Simulation summary

Within HSE06 on r2SCAN geometries, the threading edge dislocation (TED) in InN (indium(III) nitride) (P6₃mc) (Burgers vector 1/3⟨11-20⟩, line along [0001], glide plane (1-100), core structure: 4 ring, dipole array with cores 20 Å apart) (remark: this method missed its lab check; the cell has little or no gap, so it may not be converged) is found to have a highest occupied level relative to the bulk VBM (bulk band gap 0.68 eV) of 0.37 eV and a lowest unoccupied level relative to the bulk VBM (bulk band gap 0.68 eV) of 0.53 eV.